Computed values

| Crystal | Space group | System | experimental value | Method | Calculated largest energy gap near the Fermi level [eV] | Calculated energy separation between the highest filled and lowest empty states [eV] |
|---|---|---|---|---|---|---|
| HfTiO4 | Pnc2 | Sc substituting for Ti, 1 in 4 | HfTiO4 (orthorhombic, Pbcn): optical gap 3.42 eV (nanostructure, nanocrystalline sputtered film, allowed indirect transition, optical transmission) | DFT-PBEsol | 3.201 | 0.000 |